Simulation summary

- oxygen on the (110) face of tungsten subjected to -2% strain: r2SCAN (four layers) energy of adsorption of oxygen at 1/4 ML surface coverage -4.30 eV, differential adsorption energy of oxygen on going from 1/4 to 1/2 monolayer -4.22 eV